formula	symmetry	case	method	result
HfZr4Sb4	#188	-	r2SCAN+rVV10	calculated Eg 0.00 eV
TlV2S4	#44	-	r2SCAN	volume 21.0 A^3/atom
YCrS3	#62	-	r2SCAN+rVV10	formation enthalpy -1.74 eV/atom
V2Co3Si	#194	no spin	r2SCAN	formation enthalpy -0.24 eV/atom
Ti3Fe2BeGe3	Pmmn	-	r2SCAN+rVV10	calculated Eg 0.00 eV
LiClO4	#63	-	r2SCAN	net magnetization 0.00 μB per atom
LuScSnI2	#10	-	r2SCAN	formation enthalpy -1.12 eV/atom
SrF4	#129	-	HSE06	calculated smallest direct band-gap energy Eg,dir 4.59 eV; volumetric mass density 3.41 g/cm^3; ΔE vs. competing phases 190 meV/atom